Simulation summary

K2PuHfO6 (Fm-3m) by r2SCAN+U => magnetic moment per atom 0.00 Bohr magnetons per atom